{"formula": "Tl2SiF6", "sg": "Fm-3m, cubic", "case": "gap: own, wavelength: 589, thickness: 500", "xc": "r2SCAN with independent particles and r2SCAN's gap, at 589 nm", "refractive index at 589 nm, if that lies below the direct gap": 1.71, "birefringence at 589 nm, if that lies below the direct gap": 0.000}
{"formula": "Ba3VPt4", "sg": "I-43m", "case": "wavelength: 633, thickness: 10", "xc": "DFT-r2SCAN", "least plasma energy over polarisations [eV]": 1.80, "reflectance at 633 nm [%]": 43, "plasmonic quality −ε1/ε2 at 633 nm": 0.00, "lightness L*": 73, "redness a*": -2, "yellowness b*": -1}